diamond cubic Si (Fd-3m), C–N complex (CSi–NSi), charge 0, C3v symmetry, local vibrational mode: the highest of 2, 2-fold degenerate by r2SCAN -> share of the mode's kinetic energy (on the defect's C) 0.80, share of the mode's kinetic energy (on a Si 1.90 Å from the defect's C, the highest in share of 3 such) 0.06, share of the mode's kinetic energy (on a Si 1.90 Å from the defect's C, the 2nd highest in share of 3 such) 0.06, share of the mode's kinetic energy (on a Si 1.90 Å from the defect's C, the 3rd highest in share of 3 such) 0.06
reaction Ru(Me-amd)2(CO)* → Ru(Me-amd)(CO)* + Me-amd* on Al-terminated RuAl(100), Me-amd: N,N'-dimethylacetamidinate by harmonic transition-state theory on optB88-vdW//rev-vdW-DF2 (remark: the same calculation in rev-vdW-DF2 missed its lab check on barriers; the barrier may be too low, as DFT didn't follow the whole path) -> log10 of the forward rate constant in s⁻¹ (200 °C) 10.1, log10 of the forward rate constant in s⁻¹ (300 °C) 10.7, log10 of the forward rate constant in s⁻¹ (400 °C) 11.1, log10 of the backward rate constant in s⁻¹ (300 °C, per site at unit coverages) 2.6
gas-phase reaction W(OMe)6 → WH(OMe)5 + HCHO by ωB97M(2)//PBE0-D3(BJ) (remark: not checked against measurements) -> activation enthalpy at 298 K (one step) 235.4 kJ/mol
the reaction MoCl2* + H* → MoCl* + HCl* on Si-terminated Mo5Si3(110) by rev-vdW-DF2 (remark: this method puts whole depositions too far uphill) -> reaction energy (each species adsorbed separately) 2.17 eV
gaseous InBr2(SMe2), name: dibromo(dimethyl sulfide)indium by ωB97M-V//ωB97X-D3(BJ) (remark: not checked against measurements) -> adiabatic ionization energy 6.66 eV
Re4 cluster adsorbed on monolayer WSe2, best structure from the search, no reaction with the substrate by r2SCAN+rVV10 (remark: this method missed its lab check) -> energy per atom relative to the bulk metal 4.23 eV, binding energy per atom against free atoms (positive if bound) 3.73 eV
ferroelectric Pca2_1 HfO2(001) film sandwiched between B-terminated ZrB2(0001) electrodes under short-circuit conditions, 8-cation-plane slab, ZrB2 of AlB2 type strained in plane to fit the ferroelectric, abrupt interfaces, no domain walls, P taken relative to the cubic CaF2-type phase, planes counted from the interface where P points into the film by r2SCAN+rVV10 (remark: not checked against measurements) -> out-of-plane polar cation-anion offset in cation plane 2 0.31 Å, out-of-plane polar cation-anion offset in cation plane 3 0.33 Å, out-of-plane polar cation-anion offset in cation plane 4 0.34 Å, out-of-plane polar cation-anion offset in cation plane 5 0.34 Å, out-of-plane polar cation-anion offset in cation plane 6 0.35 Å, out-of-plane polar cation-anion offset in cation plane 7 0.34 Å
HCHO adsorbed on Pt(111) by optB88-vdW//rev-vdW-DF2 (remark: the same calculation in rev-vdW-DF2 missed its lab check) -> adsorption energy (negative if bound) -0.66 eV, formation energy (against CH4(g), H2O(g) and H2(g)) 1.60 eV